DFT results

1. bare non-crystalline Al2O3, surface O atom (bonded to 2 Al, and to C of the adsorbate; 0.1 Å above the adsorbate-free surface's top heavy atom) beside intact adsorbed acetylacetone (enol), θ = 0.90 nm⁻²: r²SCAN+rVV10 (remark: one small patch, and a learned potential made the glass; at best metastable, as a reacted form is lower) distance from O to its nearest bonded Al neighbour 1.79 Å, longest O–Al bond 2.00 Å, O–C bond length to the adsorbate 1.43 Å